Calculated properties

Compound  Space group  Functional  Result
Al2GaCo3  P4/mmm, No. 123  DFT (r2SCAN)  B_0 176 GPa
MoTm2O6  C2/c, No. 15  DFT (r2SCAN)  single-crystal elastic constant C11 227 GPa; single-crystal elastic constant C12 80.2 GPa; single-crystal elastic constant C13 103 GPa; single-crystal elastic constant C22 232 GPa; single-crystal elastic constant C23 84.1 GPa; single-crystal elastic constant C33 273 GPa